Relaxed structures from a DFT study of Sn on Zn's site in ZnSe (F-43m)

They can include metastable forms and reference structures, such as a clean host or a free molecule. Learned potentials proposed many of the starting structures, and made any amorphous part.

A periodic cell (Se108SnZn107), relaxed in HSE06:
216
Lattice="0 16.9995 0 -16.9995 0 0 0 0 16.9995" pbc="T T T"
Zn -11.333 0 0
Zn -8.5 2.836 0
Zn -14.1 2.9 0.008
Zn -2.914 2.911 0.006
Zn -5.701 5.702 0.007
Zn -0.001 5.667 0.001
Zn -14.164 8.499 0
Zn -8.496 8.503 0.001
Zn -2.834 8.5 -0.001
Zn -11.298 11.299 0.006
Zn -14.088 14.086 0.006
Zn -8.5 14.165 -0.001
Se -9.917 1.418 1.417
Se -4.256 1.422 1.42
Se -12.696 4.304 1.428
Se -7.089 4.255 1.419
Se -1.421 4.253 1.421
Se -15.582 7.083 1.417
Se -9.9 7.099 1.425
Se -4.253 7.09 1.419
Se -12.745 9.911 1.419
Se -7.091 9.909 1.424
Se -1.416 9.917 1.416
Se -15.578 12.744 1.419
Se -9.91 12.747 1.419
Se -4.289 12.711 1.423
Se -12.747 15.579 1.421
Se -7.083 15.584 1.416
Se -1.576 15.424 1.575
Se -15.371 1.63 1.652
Zn -8.5 0.001 2.834
Zn -11.322 2.841 2.84
Zn -5.674 2.838 2.838
Zn -14.159 5.678 2.84
Zn -8.498 5.671 2.84
Zn -2.837 5.674 2.837
Zn -11.329 8.502 2.84
Zn -5.667 8.502 2.839
Zn 0.001 8.5 2.834
Zn -14.162 11.326 2.837
Zn -8.498 11.333 2.838
Zn -2.836 11.327 2.836
Zn -11.326 14.163 2.837
Zn -5.673 14.164 2.836
Zn -2.889 0.008 2.889
Zn -0.007 2.912 2.914
Zn -16.992 14.111 2.889
Zn -14.088 16.994 2.914
Se -12.691 1.429 4.307
Se -7.088 1.42 4.253
Se -1.42 1.422 4.256
Se -15.57 4.309 4.307
Se -9.909 4.259 4.257
Se -4.251 4.252 4.251
Se -12.741 7.091 4.257
Se -7.081 7.086 4.253
Se -1.42 7.089 4.253
Se -15.58 9.912 4.253
Se -9.914 9.918 4.253
Se -4.253 9.916 4.253
Se -12.748 12.749 4.251
Se -7.084 12.746 4.253
Se -1.423 12.711 4.288
Se -15.578 15.58 4.255
Se -9.91 15.58 4.253
Se -4.289 15.577 4.289
Zn -16.998 0.002 5.669
Zn -5.69 0.007 5.69
Zn -14.159 2.841 5.677
Zn -8.498 2.84 5.669
Zn -2.838 2.838 5.674
Zn -11.329 5.671 5.671
Zn -5.667 5.67 5.667
Zn -0.007 5.702 5.701
Zn -14.16 8.502 5.669
Zn -8.499 8.501 5.668
Zn -2.839 8.502 5.667
Zn -16.993 11.31 5.69
Zn -11.33 11.333 5.667
Zn -5.668 11.332 5.668
Zn -14.162 14.162 5.674
Zn -8.498 14.161 5.667
Zn -2.836 14.164 5.673
Zn -11.298 16.993 5.701
Se -15.581 1.419 7.084
Se -9.901 1.427 7.099
Se -4.253 1.42 7.088
Se -12.742 4.258 7.09
Se -7.082 4.256 7.082
Se -1.419 4.255 7.089
Se -15.572 7.099 7.099
Se -9.913 7.087 7.085
Se -4.253 7.086 7.081
Se -12.743 9.917 7.082
Se -7.083 9.917 7.083
Se -1.424 9.909 7.091
Se -15.58 12.747 7.088
Se -9.914 12.747 7.081
Se -4.254 12.746 7.084
Se -12.745 15.58 7.089
Se -7.091 15.576 7.091
Se -1.416 15.584 7.083
Zn -14.164 0 8.5
Zn -8.496 0 8.496
Zn -2.834 0.001 8.5
Zn -11.332 2.84 8.503
Zn -5.669 2.84 8.498
Zn 0 2.836 8.5
Zn -14.16 5.668 8.503
Zn -8.5 5.669 8.5
Zn -2.84 5.671 8.498
Zn -11.331 8.5 8.5
Zn -5.668 8.501 8.498
Zn -0.001 8.503 8.496
Zn -14.16 11.33 8.498
Zn -8.499 11.332 8.498
Zn -2.839 11.333 8.498
Zn -11.329 14.16 8.497
Zn -5.667 14.161 8.498
Zn 0 14.165 8.5
Se -12.747 1.42 9.913
Se -7.098 1.427 9.901
Se -1.417 1.418 9.917
Se -15.579 4.252 9.913
Se -9.917 4.255 9.917
Se -4.257 4.258 9.909
Se -12.744 7.083 9.917
Se -7.085 7.087 9.913
Se -1.425 7.099 9.901
Se -15.572 9.901 9.901
Se -9.913 9.915 9.913
Se -4.253 9.918 9.914
Se -12.741 12.743 9.909
Se -7.081 12.747 9.914
Se -1.42 12.747 9.91
Se -15.582 15.583 9.917
Se -9.9 15.575 9.9
Se -4.253 15.58 9.91
Zn -11.3 0.007 11.3
Zn -0.001 0 11.332
Zn -14.167 2.833 11.332
Zn -8.503 2.84 11.332
Zn -2.84 2.841 11.322
Zn -16.993 5.699 11.301
Zn -11.334 5.666 11.334
Zn -5.671 5.671 11.329
Zn -14.16 8.497 11.331
Zn -8.5 8.5 11.33
Zn -2.84 8.502 11.329
Zn -11.329 11.329 11.329
Zn -5.667 11.333 11.33
Zn -0.007 11.299 11.297
Zn -14.159 14.159 11.322
Zn -8.498 14.16 11.329
Zn -2.837 14.163 11.326
Zn -5.701 16.993 11.298
Se -9.913 1.42 12.747
Se -4.307 1.429 12.692
Se -7.09 4.258 12.742
Se -1.428 4.303 12.696
Se -15.579 7.086 12.747
Se -9.917 7.083 12.744
Se -4.257 7.09 12.741
Se -12.742 9.91 12.741
Se -7.082 9.917 12.743
Se -1.42 9.911 12.745
Se -15.57 12.692 12.691
Se -9.909 12.743 12.741
Se -4.251 12.749 12.748
Se -12.696 15.572 12.695
Se -7.089 15.58 12.745
Se -1.421 15.579 12.747
Se -15.583 1.416 12.754
Se -12.751 4.249 12.751
Zn -0.008 2.899 14.1
Zn -0.007 14.085 14.088
Zn -14.1 16.992 14.099
Zn -2.914 16.993 14.089
Zn -8.5 0 14.164
Zn -11.333 2.833 14.167
Zn -5.677 2.841 14.159
Zn -14.167 5.667 14.167
Zn -8.503 5.668 14.16
Zn -2.84 5.678 14.159
Zn -11.332 8.497 14.16
Zn -5.669 8.502 14.159
Zn 0 8.499 14.164
Zn -14.159 11.323 14.159
Zn -8.498 11.33 14.159
Zn -2.838 11.326 14.162
Zn -11.322 14.159 14.159
Zn -5.674 14.162 14.162
Se -1.65 1.627 15.372
Se -15.37 15.347 15.369
Se -12.754 1.416 15.583
Se -7.084 1.419 15.581
Se -15.583 4.246 15.583
Se -9.913 4.252 15.579
Se -4.307 4.308 15.57
Se -12.747 7.086 15.579
Se -7.098 7.098 15.572
Se -1.417 7.083 15.582
Se -15.581 9.916 15.581
Se -9.901 9.901 15.572
Se -4.253 9.912 15.58
Se -12.691 12.692 15.57
Se -7.088 12.747 15.58
Se -1.42 12.744 15.577
Se -9.917 15.583 15.582
Se -4.256 15.58 15.578
Sn -16.956 0.04 16.959
Zn -5.67 0.002 16.998
Zn -11.3 5.699 16.993
Zn -16.998 11.33 16.998
Zn -5.69 11.31 16.993
Zn -2.889 14.111 16.992

A periodic cell (Se108SnZn107, charge +1, net moment 1 μB), relaxed in HSE06:
216
Lattice="0 16.9995 0 -16.9995 0 0 0 0 16.9995" pbc="T T T"
Se -4.384 1.548 1.285
Se -1.285 15.449 1.285
Se -15.572 1.418 1.415
Se -9.92 1.418 1.415
Se -12.746 4.253 1.416
Se -7.111 4.278 1.405
Se -1.415 4.261 1.415
Se -15.58 7.086 1.416
Se -9.923 7.09 1.411
Se -4.251 7.086 1.415
Se -12.743 9.909 1.411
Se -7.086 9.913 1.416
Se -1.415 9.913 1.415
Se -15.555 12.722 1.405
Se -9.92 12.746 1.416
Se -4.252 12.738 1.415
Se -12.746 15.582 1.415
Se -7.095 15.581 1.415
Zn -14.148 0 2.833
Zn -8.519 0 2.833
Sn -2.831 0.003 2.831
Zn -11.333 2.838 2.833
Zn -16.929 2.904 2.799
Zn -14.146 5.687 2.828
Zn -8.52 5.687 2.838
Zn -2.833 5.685 2.833
Zn -16.995 8.5 2.833
Zn -11.333 8.5 2.833
Zn -5.671 8.5 2.833
Zn -14.146 11.313 2.838
Zn -8.52 11.313 2.828
Zn -2.833 11.314 2.833
Zn -5.737 14.096 2.797
Zn -11.333 14.161 2.833
Zn -5.738 2.905 2.869
Zn -16.928 14.094 2.869
Se -12.746 1.418 4.251
Se -7.095 1.419 4.252
Se -15.555 4.278 4.261
Se -9.92 4.253 4.251
Se -4.252 4.262 4.252
Se -12.742 7.09 4.255
Se -7.086 7.087 4.251
Se -1.415 7.086 4.251
Se -15.579 9.913 4.251
Se -9.923 9.91 4.255
Se -4.251 9.913 4.251
Se -12.746 12.746 4.251
Se -7.11 12.723 4.261
Se -1.414 12.738 4.252
Se -15.571 15.581 4.252
Se -9.92 15.582 4.251
Se -1.285 1.548 4.384
Se -4.378 15.454 4.378
Zn -11.333 0 5.672
Zn -5.737 0.036 5.737
Zn -14.15 2.838 5.671
Zn -8.514 2.844 5.677
Zn -2.869 2.905 5.739
Zn -16.995 5.682 5.671
Zn -11.332 5.671 5.671
Zn -5.677 5.681 5.677
Zn -14.162 8.501 5.671
Zn -8.504 8.499 5.671
Zn -2.833 8.5 5.672
Zn -16.989 11.318 5.677
Zn -11.334 11.329 5.671
Zn -5.671 11.317 5.671
Zn -2.797 14.096 5.737
Zn -14.152 14.156 5.677
Zn -8.515 14.162 5.671
Zn -16.928 16.964 5.739
Se -15.554 1.428 7.111
Se -9.92 1.418 7.086
Se -4.251 1.419 7.095
Se -12.745 4.255 7.088
Se -7.084 4.251 7.084
Se -1.405 4.278 7.111
Se -15.578 7.087 7.088
Se -9.916 7.084 7.086
Se -4.251 7.087 7.086
Se -12.749 9.916 7.086
Se -7.087 9.913 7.087
Se -1.416 9.913 7.086
Se -15.581 12.748 7.084
Se -9.92 12.745 7.087
Se -4.261 12.723 7.11
Se -12.746 15.582 7.086
Se -7.11 15.572 7.11
Se -1.414 15.581 7.095
Zn -8.52 0.005 8.52
Zn -2.833 0 8.519
Zn -16.995 2.838 8.516
Zn -11.332 2.838 8.504
Zn -5.677 2.844 8.514
Zn -14.163 5.67 8.503
Zn -8.503 5.67 8.503
Zn -2.838 5.687 8.52
Zn -16.995 8.5 8.504
Zn -11.333 8.5 8.502
Zn -5.671 8.499 8.504
Zn -14.163 11.33 8.503
Zn -8.503 11.33 8.503
Zn -2.828 11.313 8.52
Zn -16.989 14.155 8.514
Zn -11.334 14.161 8.504
Zn -5.671 14.162 8.515
Zn -14.146 16.995 8.52
Se -12.742 1.422 9.923
Se -7.086 1.418 9.92
Se -1.415 1.418 9.92
Se -15.578 4.255 9.92
Se -9.917 4.253 9.917
Se -4.251 4.253 9.92
Se -12.748 7.085 9.917
Se -7.086 7.084 9.916
Se -1.411 7.09 9.924
Se -15.58 9.916 9.917
Se -9.917 9.915 9.917
Se -4.255 9.91 9.923
Se -12.749 12.747 9.917
Se -7.087 12.745 9.92
Se -1.416 12.746 9.92
Se -15.579 15.582 9.92
Se -9.923 15.578 9.923
Se -4.251 15.582 9.92
Zn -16.995 0 11.333
Zn -11.333 0 11.333
Zn -5.671 0 11.333
Zn -14.162 2.838 11.334
Zn -8.504 2.838 11.332
Zn -2.833 2.838 11.333
Zn -16.995 5.67 11.334
Zn -11.333 5.669 11.333
Zn -5.671 5.671 11.332
Zn -14.164 8.5 11.333
Zn -8.502 8.5 11.333
Zn -2.833 8.5 11.333
Zn -16.995 11.329 11.332
Zn -11.333 11.33 11.333
Zn -5.671 11.329 11.334
Zn -14.162 14.161 11.332
Zn -8.504 14.161 11.334
Zn -2.833 14.161 11.333
Se -15.58 1.418 12.746
Se -9.923 1.422 12.743
Se -4.251 1.418 12.746
Se -12.749 4.253 12.749
Se -7.088 4.255 12.745
Se -1.416 4.253 12.746
Se -15.58 7.084 12.749
Se -9.917 7.085 12.748
Se -4.255 7.09 12.742
Se -12.748 9.915 12.748
Se -7.086 9.916 12.749
Se -1.411 9.909 12.743
Se -15.578 12.745 12.745
Se -9.916 12.747 12.749
Se -4.251 12.746 12.746
Se -12.743 15.578 12.743
Se -7.086 15.582 12.746
Se -1.415 15.582 12.746
Zn -14.146 0.005 14.146
Zn -2.833 0 14.148
Zn -2.828 5.687 14.146
Zn -2.838 11.313 14.146
Zn -8.52 16.995 14.146
Zn -16.989 2.844 14.152
Zn -11.334 2.838 14.162
Zn -5.671 2.838 14.15
Zn -14.163 5.67 14.163
Zn -8.503 5.67 14.163
Zn -16.995 8.499 14.162
Zn -11.333 8.5 14.164
Zn -5.671 8.501 14.162
Zn -14.163 11.329 14.163
Zn -8.503 11.33 14.163
Zn -16.995 14.162 14.15
Zn -11.332 14.161 14.162
Zn -5.677 14.156 14.152
Se -12.746 1.418 15.58
Se -7.111 1.428 15.554
Se -1.415 1.418 15.572
Se -15.582 4.251 15.582
Se -9.92 4.255 15.578
Se -4.261 4.278 15.555
Se -12.749 7.084 15.58
Se -7.088 7.087 15.578
Se -1.416 7.087 15.58
Se -15.578 9.912 15.578
Se -9.917 9.916 15.58
Se -4.251 9.913 15.579
Se -12.745 12.745 15.578
Se -7.084 12.748 15.581
Se -1.405 12.722 15.555
Se -15.555 15.572 15.555
Se -9.92 15.582 15.579
Se -4.252 15.581 15.571
Zn -16.929 0.034 16.929
Zn -2.799 2.904 16.929
Zn -2.869 14.094 16.928
Zn -5.739 16.964 16.928
Zn -11.333 0 16.995
Zn -14.152 2.844 16.989
Zn -8.516 2.838 16.995
Zn -16.989 5.68 16.989
Zn -11.334 5.67 16.995
Zn -5.671 5.682 16.995
Zn -14.162 8.499 16.995
Zn -8.504 8.5 16.995
Zn -2.833 8.5 16.995
Zn -16.995 11.317 16.995
Zn -11.332 11.329 16.995
Zn -5.677 11.318 16.989
Zn -14.15 14.162 16.995
Zn -8.514 14.155 16.989

A periodic cell (Se108SnZn107, charge +2), relaxed in HSE06:
216
Lattice="0 16.9995 0 -16.9995 0 0 0 0 16.9995" pbc="T T T"
Zn -11.295 0 0
Zn -5.705 0 0
Sn -0.001 -0.001 0.001
Zn -8.5 2.842 0
Zn -5.677 5.678 0.003
Zn 0 5.705 0
Zn -14.157 8.5 0
Zn -8.5 8.5 0
Zn -2.842 8.5 0
Zn -11.322 11.322 0.003
Zn 0 11.295 0
Zn -8.5 14.157 0
Zn -2.91 2.91 0.075
Zn -14.089 14.089 0.076
Se -9.909 1.419 1.419
Se -4.274 1.418 1.418
Se -12.745 4.255 1.427
Se -7.085 4.254 1.415
Se -1.417 4.274 1.417
Se -15.58 7.091 1.419
Se -9.915 7.084 1.418
Se -4.254 7.086 1.415
Se -12.745 9.914 1.415
Se -7.085 9.915 1.418
Se -1.419 9.909 1.419
Se -15.582 12.726 1.418
Se -9.914 12.746 1.415
Se -4.255 12.744 1.428
Se -12.725 15.582 1.417
Se -7.091 15.581 1.419
Se -15.529 1.47 1.469
Se -1.471 15.528 1.472
Zn -8.5 0 2.842
Zn -11.313 2.836 2.836
Zn -14.164 5.686 2.836
Zn -8.5 5.673 2.838
Zn -11.327 8.499 2.838
Zn -5.673 8.5 2.838
Zn 0 8.5 2.842
Zn -8.5 11.327 2.838
Zn -2.837 11.313 2.836
Zn -5.687 14.163 2.837
Zn -2.911 0.075 2.912
Zn -5.692 2.853 2.853
Zn -0.076 2.911 2.911
Zn -2.853 5.692 2.853
Zn -14.147 11.308 2.853
Zn -16.924 14.088 2.912
Zn -11.307 14.147 2.853
Zn -14.089 16.924 2.911
Se -12.745 1.428 4.254
Se -7.086 1.416 4.254
Se -1.418 1.418 4.274
Se -15.572 4.255 4.254
Se -9.915 4.252 4.251
Se -4.252 4.252 4.252
Se -12.748 7.085 4.251
Se -7.084 7.084 4.251
Se -1.415 7.086 4.254
Se -15.584 9.914 4.254
Se -9.916 9.916 4.251
Se -4.252 9.915 4.252
Se -12.748 12.748 4.252
Se -7.085 12.748 4.252
Se -1.428 12.744 4.255
Se -15.582 15.582 4.274
Se -9.914 15.584 4.254
Se -4.255 15.572 4.255
Zn -5.678 0.003 5.678
Zn 0 0 5.705
Zn -14.164 2.836 5.686
Zn -8.5 2.838 5.673
Zn -2.853 2.853 5.692
Zn -11.33 5.67 5.67
Zn -5.673 5.673 5.673
Zn -0.003 5.678 5.677
Zn -14.162 8.499 5.673
Zn -8.5 8.5 5.67
Zn -2.838 8.5 5.673
Zn -16.996 11.322 5.678
Zn -11.327 11.327 5.673
Zn -5.67 11.329 5.67
Zn -14.147 14.147 5.692
Zn -8.5 14.162 5.673
Zn -2.836 14.163 5.687
Zn -11.322 16.997 5.677
Se -15.58 1.419 7.09
Se -9.915 1.419 7.084
Se -4.254 1.416 7.086
Se -12.748 4.252 7.084
Se -7.084 4.251 7.084
Se -1.415 4.254 7.085
Se -15.581 7.085 7.084
Se -9.916 7.084 7.083
Se -4.251 7.084 7.084
Se -12.748 9.916 7.084
Se -7.084 9.916 7.084
Se -1.419 9.915 7.084
Se -15.584 12.746 7.086
Se -9.916 12.748 7.084
Se -4.252 12.748 7.085
Se -12.745 15.584 7.085
Se -7.085 15.581 7.085
Se -1.419 15.581 7.091
Zn -14.157 0 8.5
Zn -8.5 0 8.5
Zn -2.842 0 8.5
Zn -11.327 2.838 8.499
Zn -5.673 2.838 8.501
Zn 0 2.842 8.5
Zn -14.162 5.673 8.499
Zn -8.5 5.67 8.5
Zn -2.838 5.673 8.501
Zn -11.329 8.5 8.5
Zn -5.67 8.5 8.5
Zn 0 8.5 8.5
Zn -14.162 11.327 8.501
Zn -8.5 11.33 8.5
Zn -2.838 11.327 8.5
Zn -11.327 14.162 8.5
Zn -5.673 14.162 8.5
Zn 0 14.157 8.5
Se -12.745 1.416 9.913
Se -7.084 1.419 9.915
Se -1.419 1.419 9.909
Se -15.584 4.255 9.913
Se -9.915 4.252 9.915
Se -4.251 4.252 9.915
Se -12.748 7.084 9.915
Se -7.083 7.084 9.916
Se -1.418 7.084 9.915
Se -15.581 9.916 9.915
Se -9.916 9.916 9.916
Se -4.251 9.916 9.916
Se -12.748 12.748 9.915
Se -7.084 12.748 9.916
Se -1.415 12.746 9.914
Se -15.58 15.581 9.909
Se -9.915 15.581 9.915
Se -4.254 15.584 9.914
Zn -11.322 0.004 11.322
Zn 0 0 11.295
Zn -8.499 2.838 11.327
Zn -2.836 2.836 11.313
Zn -14.146 2.853 11.307
Zn -16.996 5.678 11.322
Zn -11.326 5.673 11.326
Zn -5.67 5.67 11.33
Zn -14.162 8.501 11.327
Zn -8.5 8.5 11.33
Zn -2.838 8.499 11.327
Zn -11.33 11.33 11.33
Zn -5.673 11.327 11.327
Zn -0.003 11.322 11.322
Zn -2.853 14.147 11.308
Zn -14.164 14.164 11.313
Zn -8.5 14.162 11.327
Zn -5.678 16.997 11.322
Se -15.581 1.418 12.725
Se -9.913 1.416 12.745
Se -4.254 1.428 12.745
Se -12.747 4.253 12.747
Se -7.084 4.252 12.748
Se -1.427 4.255 12.745
Se -15.584 7.086 12.745
Se -9.915 7.084 12.748
Se -4.251 7.085 12.748
Se -12.748 9.915 12.748
Se -7.084 9.916 12.748
Se -1.415 9.914 12.745
Se -15.572 12.745 12.745
Se -9.915 12.748 12.748
Se -4.252 12.748 12.748
Se -12.745 15.573 12.745
Se -7.085 15.584 12.745
Se -1.417 15.582 12.725
Zn -14.089 0.077 14.089
Zn -16.923 2.911 14.089
Zn -11.307 2.853 14.146
Zn -14.146 5.693 14.146
Zn -2.853 11.308 14.147
Zn -5.692 14.147 14.147
Zn -0.076 14.089 14.089
Zn -2.911 16.924 14.089
Zn -8.5 0 14.157
Zn -5.686 2.836 14.164
Zn -8.499 5.673 14.162
Zn -2.836 5.686 14.164
Zn -11.327 8.501 14.162
Zn -5.673 8.499 14.162
Zn 0 8.5 14.157
Zn -14.164 11.314 14.164
Zn -8.5 11.327 14.162
Zn -11.313 14.164 14.164
Se -1.469 1.47 15.529
Se -15.529 15.531 15.529
Se -12.725 1.418 15.581
Se -7.09 1.419 15.58
Se -15.581 4.275 15.581
Se -9.913 4.255 15.584
Se -4.254 4.255 15.572
Se -12.745 7.086 15.584
Se -7.084 7.085 15.581
Se -1.419 7.091 15.58
Se -15.58 9.91 15.58
Se -9.915 9.916 15.581
Se -4.254 9.914 15.584
Se -12.745 12.745 15.572
Se -7.086 12.746 15.584
Se -1.417 12.726 15.582
Se -9.909 15.581 15.58
Se -4.274 15.582 15.582
Zn -14.089 2.911 16.923
Zn -2.912 14.088 16.924
Zn -11.322 5.678 16.996
Zn -5.678 11.322 16.996

A periodic cell (Se108SnZn107, charge +2), relaxed in HSE06:
216
Lattice="0 16.9995 0 -16.9995 0 0 0 0 16.9995" pbc="T T T"
Se -15.558 1.418 1.415
Se -9.923 1.419 1.414
Se -4.302 1.471 1.362
Se -12.747 4.255 1.417
Se -7.088 4.255 1.406
Se -1.415 4.275 1.415
Se -15.578 7.086 1.417
Se -9.917 7.085 1.415
Se -4.252 7.091 1.414
Se -12.748 9.916 1.415
Se -7.087 9.914 1.418
Se -1.414 9.909 1.414
Se -15.578 12.745 1.406
Se -9.919 12.746 1.418
Se -4.251 12.726 1.416
Se -1.363 15.531 1.363
Se -12.742 15.581 1.414
Se -7.107 15.582 1.416
Zn -14.128 0 2.833
Zn -8.538 0 2.833
Sn -2.835 -0.001 2.834
Zn -11.333 2.842 2.833
Zn -16.922 2.911 2.757
Zn -14.155 5.678 2.83
Zn -8.511 5.678 2.836
Zn -2.833 5.705 2.833
Zn -16.991 8.5 2.833
Zn -11.333 8.5 2.833
Zn -5.675 8.5 2.833
Zn -14.155 11.322 2.836
Zn -8.511 11.322 2.83
Zn -2.833 11.295 2.833
Zn -5.745 14.088 2.758
Zn -11.333 14.157 2.833
Zn -5.744 2.911 2.909
Zn -16.922 14.089 2.909
Se -9.919 4.254 4.248
Se -7.087 7.086 4.248
Se -15.578 9.914 4.248
Se -12.747 12.746 4.248
Se -12.742 1.419 4.252
Se -7.107 1.418 4.251
Se -1.363 1.471 4.302
Se -15.578 4.255 4.26
Se -4.25 4.274 4.25
Se -12.748 7.084 4.251
Se -1.414 7.091 4.252
Se -9.918 9.915 4.252
Se -4.252 9.909 4.252
Se -7.088 12.744 4.261
Se -1.416 12.726 4.25
Se -4.305 15.528 4.305
Se -15.558 15.582 4.25
Se -9.924 15.581 4.252
Zn -11.333 0 5.675
Zn -5.745 0.075 5.745
Zn -14.146 2.836 5.669
Zn -8.525 2.853 5.686
Zn -2.909 2.911 5.744
Zn -16.997 5.686 5.669
Zn -11.334 5.673 5.671
Zn -5.686 5.692 5.686
Zn -14.16 8.499 5.671
Zn -8.506 8.5 5.671
Zn -2.833 8.5 5.675
Zn -16.98 11.307 5.686
Zn -11.333 11.327 5.671
Zn -5.67 11.313 5.669
Zn -14.141 14.147 5.686
Zn -2.757 14.088 5.745
Zn -8.52 14.163 5.669
Zn -16.922 16.924 5.743
Se -15.578 1.428 7.087
Se -9.919 1.416 7.087
Se -4.251 1.417 7.107
Se -12.748 4.252 7.085
Se -7.085 4.252 7.085
Se -1.406 4.255 7.087
Se -15.581 7.085 7.085
Se -9.917 7.084 7.084
Se -4.248 7.086 7.087
Se -12.749 9.916 7.084
Se -7.085 9.915 7.085
Se -1.418 9.914 7.087
Se -15.581 12.748 7.085
Se -9.918 12.748 7.085
Se -4.261 12.744 7.088
Se -12.747 15.584 7.087
Se -7.088 15.572 7.088
Se -1.416 15.582 7.107
Zn -8.511 0.003 8.511
Zn -2.833 0 8.538
Zn -16.997 2.836 8.519
Zn -11.334 2.838 8.506
Zn -5.686 2.853 8.525
Zn -14.163 5.67 8.503
Zn -8.506 5.673 8.506
Zn -2.836 5.678 8.511
Zn -16.995 8.499 8.506
Zn -11.333 8.5 8.503
Zn -5.671 8.5 8.506
Zn -14.16 11.327 8.506
Zn -8.504 11.329 8.503
Zn -2.83 11.322 8.511
Zn -16.98 14.147 8.525
Zn -11.333 14.162 8.506
Zn -5.67 14.163 8.52
Zn -14.155 16.997 8.511
Se -12.748 1.419 9.917
Se -7.087 1.416 9.919
Se -1.414 1.419 9.923
Se -15.581 4.252 9.917
Se -9.917 4.251 9.917
Se -4.248 4.254 9.919
Se -12.749 7.084 9.916
Se -7.084 7.084 9.917
Se -1.415 7.085 9.917
Se -15.581 9.916 9.917
Se -9.917 9.916 9.917
Se -4.252 9.915 9.918
Se -12.749 12.748 9.917
Se -7.085 12.748 9.918
Se -1.418 12.746 9.919
Se -15.578 15.584 9.919
Se -9.918 15.581 9.918
Se -4.252 15.58 9.924
Zn -16.991 0 11.333
Zn -11.333 0 11.333
Zn -5.675 0 11.333
Zn -14.16 2.838 11.332
Zn -8.506 2.838 11.333
Zn -2.833 2.842 11.333
Zn -16.995 5.673 11.332
Zn -11.333 5.67 11.333
Zn -5.671 5.673 11.333
Zn -14.163 8.5 11.333
Zn -8.503 8.5 11.333
Zn -2.833 8.5 11.333
Zn -16.995 11.327 11.334
Zn -11.333 11.33 11.333
Zn -5.671 11.327 11.333
Zn -14.16 14.162 11.334
Zn -8.506 14.162 11.333
Zn -2.833 14.157 11.333
Se -15.578 1.416 12.746
Se -9.917 1.419 12.748
Se -4.252 1.419 12.742
Se -12.749 4.252 12.748
Se -7.085 4.252 12.748
Se -1.417 4.255 12.747
Se -15.581 7.084 12.748
Se -9.916 7.084 12.749
Se -4.251 7.084 12.748
Se -12.749 9.916 12.749
Se -7.084 9.916 12.749
Se -1.415 9.916 12.748
Se -15.581 12.748 12.748
Se -9.917 12.748 12.749
Se -4.249 12.746 12.747
Se -12.748 15.581 12.748
Se -7.087 15.584 12.747
Se -1.414 15.581 12.742
Zn -2.833 0 14.128
Zn -5.669 2.836 14.146
Zn -16.979 2.853 14.14
Zn -5.686 14.147 14.141
Zn -16.997 14.164 14.146
Zn -14.155 0.004 14.155
Zn -11.332 2.838 14.16
Zn -14.159 5.673 14.159
Zn -8.503 5.67 14.163
Zn -2.83 5.678 14.155
Zn -16.995 8.501 14.16
Zn -11.333 8.5 14.163
Zn -5.671 8.499 14.16
Zn -14.163 11.33 14.163
Zn -8.506 11.327 14.16
Zn -2.836 11.322 14.155
Zn -11.334 14.162 14.16
Zn -8.511 16.997 14.155
Se -12.747 1.416 15.578
Se -7.088 1.428 15.578
Se -1.415 1.418 15.558
Se -15.58 4.253 15.58
Se -9.918 4.252 15.581
Se -4.26 4.255 15.578
Se -12.749 7.084 15.581
Se -7.085 7.085 15.581
Se -1.417 7.086 15.578
Se -15.581 9.915 15.581
Se -9.917 9.916 15.581
Se -4.248 9.914 15.578
Se -12.748 12.748 15.581
Se -7.085 12.748 15.581
Se -1.406 12.745 15.578
Se -15.578 15.573 15.578
Se -9.919 15.584 15.578
Se -4.25 15.582 15.559
Zn -16.922 0.076 16.922
Zn -2.757 2.911 16.921
Zn -2.909 14.089 16.922
Zn -5.744 16.924 16.922
Zn -11.333 0 16.99
Zn -8.519 2.836 16.997
Zn -14.14 2.853 16.979
Zn -16.979 5.693 16.979
Zn -11.332 5.673 16.995
Zn -5.669 5.686 16.997
Zn -14.16 8.501 16.995
Zn -8.506 8.499 16.995
Zn -2.833 8.5 16.99
Zn -16.997 11.314 16.997
Zn -11.334 11.327 16.995
Zn -5.686 11.308 16.98
Zn -8.525 14.147 16.98
Zn -14.146 14.164 16.997
